DFT results

According to TPSS, Li8S [Immm] (at the lattice parameters of Ag8S) has a DOS within ~0.2 eV of E_F of 0.239 states/eV per atom.